First-principles data

compound & symmetry & method & result \\
\hline
Ru4CN2O & P2/m & HSE12s & calculated band gap 0.0 eV \\
Cu$_2$SnSeTe$_2$ & Cmc2$_1$ & DFT (PBEsol) & formation energy -0.1 eV/atom \\